PET-MAD-S 1.6+D3(BJ) (machine-learned potential) gives a 2D slab of zinc thiogallate (ZnGa2S4) a mean in-plane stiffness (2D Young's modulus) of 115.5 N/m.

revPBE gives a sheet of WS2 an ionization energy of 5.63 eV.